At the r²SCAN+rVV10 level, the etch step *Y + *OH + HF(g) + H2O(g) → *Y-F + H2O(g) + H2O(g) (HF turning OH into H2O, with H2O as the proton's relay) on hydroxylated bixbyite Y2O3(111), with 3.1 bridging OH per nm² (1.94 nm² supercell) shows a O-Y distance at the transition state (a bond that the reaction breaks, longest of 3) of 2.97 Å and a lower bound on the transition state's imaginary frequency of 104 cm-1.